r2SCAN+rVV10 run on NH4K5Zn4Sn5S17 (I-4m2) finished: N quadrupolar coupling constant CQ (absolute value) = 0.033 MHz, frequency of the uppermost N NQR line = 0.025 MHz, Vzz(H) = 3.14 ×10²¹ V/m², asymmetry parameter of the electric field gradient at H = 0.00, H quadrupolar coupling constant CQ (absolute value) = 0.217 MHz, frequency of the uppermost H NQR line = 0.163 MHz
r2SCAN+rVV10 run on Hg2CdS3 (Cmc21) finished: electron m* (∥ b) = 0.069 m0, a-axis electron effective mass = 0.069 m0, effective electron mass in the c direction = 0.071 m0